DFT results

| Crystal | Space group | Case | Method | Remark | Result | lab value |
|---|---|---|---|---|---|---|
| cubic Mg4Ir7Ge6 | Im-3m, no. 229 | - | r2SCAN meta-GGA | - | shear modulus 84 GPa; Young's modulus 217 GPa | - |
| wurtzite magnesium selenide | - | - | r2SCAN meta-GGA | - | density 3.26 g/cm³; energy above competing phases -728 meV/atom; cohesive energy 3.59 eV/atom | MgSe (phase not stated): density 4.21 g/cm³, cohesive energy 3.43 eV per atom (heats of formation) |
| hexagonal GaO (gallium monoxide) | P63/mmc, no. 194 | - | rev-vdW-DF2 | - | formation energy -1.53 eV/atom | - |
| antiperovskite Mg3AsN | - | neutral N-site vacancy (VN) | r2SCAN meta-GGA | unsure | change of the net moment by a vacancy 0.00 μB | - |
| Cs4Mg3As2S2 | Cccm | - | HSE06+D3 | - | theoretical band gap 2.70 eV | - |
| cubic InBH4 | F-43m, no. 216 | - | r²SCAN+rVV10 | - | magnetic moment 0.00 μB/atom | - |
| Ba15Ti16N32 | P4mm | - | r2SCAN meta-GGA | - | formation energy -1.47 eV/atom | - |
| rhombohedral Hf2Pb2B | R-3m, no. 166 | - | r2SCAN meta-GGA | - | formation energy -0.34 eV/atom | - |
| tetragonal KMg4P3 | P4/mmm, no. 123 | - | HSE06 hybrid DFT | - | theoretical least direct gap 2.21 eV | - |
| Nb2W7C8O2 | R3m | - | r2SCAN meta-GGA | - | formation energy -0.54 eV/atom | - |
| triclinic Ag7ZnGa7TcTe4S12 | P1, no. 1 | - | r2SCAN meta-GGA | - | formation energy -0.48 eV/atom | - |
| cubic ThOS (thorium oxysulfide) | P213, no. 198 | (221) slab | r²SCAN+rVV10 | - | surface energy 1.09 J/m2 | - |